First-principles data

fragmentation of gaseous PH2(OH) into PH2 and OH⁻ upon electron capture
functional: B2GP-PLYP-D3(BJ)//ωB97X-D3(BJ)
remark: not checked against measurements
reaction threshold energy from thermochemistry at 0 K: 1.97 eV

CoCl2⁻ + NH2⁺ ion-pair channel of gas-phase CoCl2(NH2) under electron impact
functional: CCSD(T)//ωB97X-D3(BJ)
remark: not checked against measurements
reaction threshold energy from thermochemistry at 0 K: 10.08 eV

the gas-phase dissociative electron attachment e⁻ + SiH2(OSiMe3) → SiH(OSiMe3) + H⁻
functional: r2SCAN-D4//ωB97X-D3(BJ)
remark: not checked against measurements
reaction threshold energy from thermochemistry at 0 K: 2.00 eV

gas-phase ion-pair formation e⁻ + InCpMe → InCp⁺ + CH3⁻ + e⁻
functional: CCSD(T)//ωB97X-D3(BJ)
remark: not checked against measurements
reaction threshold energy from thermochemistry at 0 K: 7.97 eV

dissociative electron capture by gaseous NiF(OH) to form the NiF⁻ anion and neutral OH
functional: B2GP-PLYP-D3(BJ)//ωB97X-D3(BJ)
remark: not checked against measurements; a ground state's spin is unsure
reaction threshold energy from thermochemistry at 0 K: 2.72 eV

gas-phase ion-pair production with cation rearrangement (e⁻ + CoH2F → CoH2⁺ + F⁻ + e⁻)
functional: CCSD(T)//ωB97X-D3(BJ)
remark: not checked against measurements; some of this molecule's thresholds have a large triples correction; a ground state's spin is unsure; a species has a lower, rearranged form
reaction threshold energy from thermochemistry at 0 K: 7.72 eV

gas-phase dissociative ionization e⁻ + TaCl5(NHMe2) → TaCl4(NHMe2) + Cl⁺ + 2 e⁻
functional: B2GP-PLYP-D3(BJ)//ωB97X-D3(BJ)
remark: not checked against measurements
reaction threshold energy from thermochemistry at 0 K: 16.67 eV

gas-phase dissociative electron attachment e⁻ + P(NMe2) → P + NMe2⁻
functional: PBE0-D3(BJ)//ωB97X-D3(BJ)
remark: not checked against measurements
reaction threshold energy from thermochemistry at 0 K: 2.41 eV